First-principles data

compound & space group & case & functional & remark & result \\
\hline
Ta(110) (clean surface) & - & surface Ta atom (bonded to 10 Ta, and to 2 C and O of the adsorbate; level with the adsorbate-free surface's top heavy atom) beside reacted W(CO)6 (split into C5O5W (on Ta) and CO (on Ta)), θ = 0.81 nm⁻² & PBEsol ΔSCF on r2SCAN+rVV10 geometries & its lab check passed, but had no case like this; other products may be lower & Ta 4f7/2 core-level binding energy (CLBE, Fermi-level reference, aligned to one measured peak) 22.09 eV; Ta 4f7/2 CLS relative to the substrate component 0.52 eV \\
HCO adsorbed on Si/Ti-terminated Ti5Si3(0001) & - & - & rev-vdW-DF2 & the program warned about an electronic state & minimum adsorbate–surface C–Si distance 1.95 Å; minimum adsorbate–surface C–Ti distance 2.20 Å; minimum adsorbate–surface O–Ti distance 2.02 Å; r(C–H) within the adsorbate 1.10 Å; r(C–O) within the adsorbate 1.42 Å \\
a-In–Ga–Zn–O with cation ratio In:Ga:Zn = 4:2:3 & - & O atom (neighbours Zn at 2.01 Å (which has 5 O), In at 2.15 Å (5 O), In at 2.22 Å (6 O), In at 2.24 Å (5 O)), defect-free, melt-quenched sample 5, broadened by 1 eV, energy scale aligned to the experimental peak of ZnO & r2SCAN with half a core hole & not checked against measurements; a learned potential made the glass & O K-edge absorption intensity at the top of peak 1 of 3 (as a cross section) 1.19 Mb; O K-edge XANES peak height (absolute cross section, 2nd of 3 peaks) 0.69 Mb; O K-edge XANES peak cross-section (peak 3 of 3) 0.65 Mb \\
p(2×2)-O on Ru(0001) at a quarter monolayer in hcp hollows & - & band of the Ru-O stretch of O bonded to three Ru and Ti (the lower in wavenumber of 2 such; 2 modes per cell) at the reacting site after the step Ti(NMe2)4 → Ti(NMe2)3* + NMe2*, A_cell = 1.0 nm² & r2SCAN+rVV10 & not checked against measurements; the product may have lower forms & infrared band strength per cell for out-of-plane polarisation 0.7 km/mol \\
NbN & P-6m2 & Hf migration by the vacancy mechanism, on Nb's site, paired with a vacancy of Nb & PBEsol on r2SCAN geometries & the same calculation in r2SCAN missed its lab check & Q at fixed vacancy concentration 2.83 eV \\
amorphous In-Ga oxide (In:Ga = 1:2) & - & O atom (bonded to 1 In and 2 Ga at 1.82 to 2.03 Å), defect-free, quenched sample 8 & LAK on r2SCAN geometries & such values missed their lab check; a learned potential made the glass & oxygen-17 quadrupolar coupling C_Q 4.97 MHz \\
gas-phase reaction VEtCl3 → VCl3 + Et & - & - & a collision-limit estimate on CCSD(T)//PBE0-D3(BJ) & not checked against measurements; the program warned about an electronic state & log₁₀ of the upper-bound high-pressure-limit rate coefficient in s⁻¹ at 200 °C -0.7; log₁₀ of the upper-bound high-pressure-limit rate coefficient in s⁻¹ at 300 °C 2.8; log₁₀ of the upper-bound high-pressure-limit rate coefficient in s⁻¹ at 400 °C 5.2 \\
clean monoclinic HfO2(001) slab & - & Si atom (in C6H15O3Si; bonded to 3 O, and to O of the surface) of reacted Si(OEt)4 (split into C6H15O3Si (on Hf and O) and C2H5O (on Hf)), θ = 0.95 nm⁻² & HSE06 ΔSCF on r2SCAN+rVV10 geometries & not checked against measurements; the surface is metastable, as it has a lower form; other products may be lower & core-level Si 2p3/2 binding-energy shift (relative to Si bonded to 4 O in gaseous Si(OEt)4) 1.37 eV \\
a parallel bilayer of MgBr2 on HfSe2 in AbC BcA stacking & - & sites lettered from the bottom, anions in capitals, strained to a common lattice & optB86b-vdW & not checked against measurements & VBM relative to the vacuum level above -5.628 eV; CBM energy referenced to the top-surface vacuum level -5.027 eV \\
Ru(C2H5)Cl3 adsorbate on the Al/Ru-terminated RuAl(110) facet & - & - & r2SCAN+rVV10//rev-vdW-DF2 & the same calculation in rev-vdW-DF2 missed its lab check; the slab's lower magnetic state isn't used & energy of formation from Ru(s), CH4(g), HCl(g) and H2(g) -2.16 eV \\
a-In–Ga–Zn–O with cation ratio In:Ga:Zn = 2:1:3 & - & In atom (bonded to 5 O; 2.97 Å from the defect) at an O vacancy (charge 0; the missing O was bonded to 2 In and 1 Zn; nearest metals In at 2.0 Å, Zn at 2.3 Å, In at 2.6 Å, Zn at 2.6 Å and In at 3.0 Å) & r²SCAN & not checked against measurements; a learned potential made the glass; it may ionize in a larger cell; with the core hole its sign may differ & initial-state In 1s core-level binding energy shift relative to the In average in the defect-free film 0.21 eV; change in the atom's initial-state In 1s binding energy on introducing the defect 0.10 eV \\
indium gallium oxide (amorphous, 1 In per 5 Ga) & - & O atom (bonded to 1 In and 2 Ga; 2.99 Å from the defect) at an O vacancy with one H 2.9 Å away (charge -1; as H on metal; the missing O was bonded to 4 Ga; the metals nearest to the vacant site are Ga at 1.4 Å, Ga at 1.5 Å, Ga at 2.4 Å, Ga at 3.5 Å and Ga at 3.8 Å) & LAK on r2SCAN geometries & such values missed their lab check; a learned potential made the glass; metals trap two of the electrons, and in HSE06 such forms are almost never as stable as charge +1 & oxygen-17 quadrupolar coupling C_Q 5.76 MHz \\